compound; symmetry; system; method; enthalpy relative to the diamond phase [meV per atom]
Ge; Ia-3; at 8 GPa; Tersoff (force field); 182.5